Simulation summary

[r²SCAN] ilmenite-type NaNbO3 (space group R-3): optical permittivity ε_opt = 3.75, lowest optical phonon frequency at Γ = 166 1/cm, highest Γ-point phonon frequency including LO–TO splitting = 812 1/cm, average frequency of the IR-active modes = 278 1/cm